DFT results

[transition-state theory on PBEsol with r2SCAN+rVV10's prefactor] single Ir adatom at a B-type step on Ir(111) with Sb in every other edge site (remark: the same calculation in r2SCAN+rVV10 missed its lab check on barriers; the adatom is metastable, as it's lower once it enters or rearranges the surface; the added element's arrangement is assumed; the prefactor is assumed, and may be tenfold off): per-path rate constant for interlayer exchange down the step at 25 °C = 4000 s⁻¹, per-path rate constant for interlayer exchange down the step at 100 °C = 230000 s⁻¹, per-path rate constant for interlayer exchange down the step at 250 °C = 2.3e+07 s⁻¹, per-path rate constant for interlayer exchange down the step at 400 °C = 3e+08 s⁻¹
[transition-state theory on r2SCAN+rVV10 with PBEsol's prefactor] single Rh adatom at an A-type step on Rh(111) with Co in every other edge site (remark: this method missed its lab check on barriers; the added element's arrangement is assumed; the prefactor is assumed, and may be tenfold off): per-path rate constant for interlayer exchange down the step at 25 °C = 5.7e+08 s⁻¹, per-path rate constant for interlayer exchange down the step at 100 °C = 3e+09 s⁻¹, per-path rate constant for interlayer exchange down the step at 250 °C = 2e+10 s⁻¹, per-path rate constant for interlayer exchange down the step at 400 °C = 5.9e+10 s⁻¹
[transition-state theory on PBEsol with r2SCAN+rVV10's prefactor] single Ru atom adsorbed at an A-type, square-microfaceted step of Cu(111) (remark: the same calculation in r2SCAN+rVV10 missed its lab check on barriers; the adatom is metastable, as it's lower once it enters or rearranges the surface; the prefactor is assumed, and may be tenfold off; only a scale, as the barrier is under 3 kT): per-path rate constant for interlayer exchange down the step at 25 °C = 2.7e+11 s⁻¹, per-path rate constant for interlayer exchange down the step at 100 °C = 3.8e+11 s⁻¹, per-path rate constant for interlayer exchange down the step at 250 °C = 5.6e+11 s⁻¹, per-path rate constant for interlayer exchange down the step at 400 °C = 6.9e+11 s⁻¹
[transition-state theory on PBEsol] Ru monomer at a triangular-microfacet B step of Ru(0001) with every third edge atom replaced by Zn (remark: the same calculation in r2SCAN+rVV10 missed its lab check on barriers; functionals disagree on its spin; the added element's arrangement is assumed; the prefactor is assumed, and may be tenfold off): per-path rate constant for interlayer exchange down the step at 25 °C = 1e+09 s⁻¹, per-path rate constant for interlayer exchange down the step at 100 °C = 5.3e+09 s⁻¹, per-path rate constant for interlayer exchange down the step at 250 °C = 3.3e+10 s⁻¹, per-path rate constant for interlayer exchange down the step at 400 °C = 9.3e+10 s⁻¹